When gallium at the germanium position in α-PbO2-type GeO2 is calculated with r2SCAN with HSE06 band edges (remark: further charges may be stable), the photoluminescence linewidth at room temperature for recombination of a conduction-band electron with the defect in charge state 0 is 0.68 eV.

When a tellurium-site vacancy in ordered Sr0.5Ca0.5Te0.5Se0.5 (R3m) is calculated with r2SCAN+rVV10 with HSE06 band edges (remark: further charges may be stable), the photoluminescence linewidth at room temperature for recombination of a conduction-band electron with the defect in charge state +2 is 0.36 eV.

When a strontium-site vacancy in tetragonal perovskite SrSnO3 is calculated with r2SCAN with HSE06 band edges, the photoluminescence linewidth at room temperature for recombination of a conduction-band electron with the defect in charge state -1 is 0.63 eV.

We ran r2SCAN with HSE06 band edges on carbon at the oxygen position in alpha-Bi2Mo3O12 (crystallographic site 4e, x/a = 0.38, y/b = 0.21, z/c = 0.43) and found that its emission linewidth at room temperature for hole capture by the -2 charge state is 0.57 eV.

When vanadium at the silicon position in sinoite (Si2ON2) is calculated with r2SCAN with HSE06 band edges, the emission linewidth at room temperature for hole capture by the -1 charge state is 0.72 eV.

When beryllium at the aluminum position in Li3AlF6 (Pna2_1) is calculated with r2SCAN with HSE06 band edges (remark: further charges may be stable), the photoluminescence linewidth at room temperature for recombination of a conduction-band electron with the defect in charge state 0 is 0.94 eV.

We ran r2SCAN with HSE06 band edges on sulfur at the oxygen position in Dy(IO3)3 (P2_1/c) (crystallographic site 4e, x/a = 0.37, y/b = 0.66, z/c = 0.05) (remark: further charges may be stable) and found that its photoluminescence linewidth at room temperature for recombination of a conduction-band electron with the defect in charge state +4 is 0.56 eV.

We ran r2SCAN+rVV10 with HSE06 band edges on interstitial V in V2O3(SeO3)2 (P21/c) (remark: further charges may be stable) and found that its emission linewidth at room temperature for hole capture by the +2 charge state is 0.53 eV.

When hafnium at the lutetium position in Lu2ZrO5 (Cmcm) is calculated with r2SCAN with HSE06 band edges, the emission linewidth at room temperature for hole capture by the 0 charge state is 0.67 eV.

We ran r2SCAN+rVV10 with HSE06 band edges on magnesium at the lithium position in LiBaAs (P-6m2) and found that its emission linewidth at room temperature for hole capture by the 0 charge state is 0.35 eV.

When C on O's site in A-type Y2O3 (P-3m1) (site 1a at 0 0 0) is calculated with r2SCAN with HSE06 band edges (remark: further charges may be stable), the photoluminescence linewidth at room temperature for recombination of a conduction-band electron with the defect in charge state 0 is 0.59 eV.

We ran r2SCAN with HSE06 band edges on a germanium-site vacancy in ordered Sr0.5Ca1.5Ge (Pmc2_1) (Wyckoff site 2a, x = 0, y = 0.36, z = 0.76) (remark: further charges may be stable) and found that its emission linewidth at room temperature for hole capture by the +1 charge state is 0.22 eV.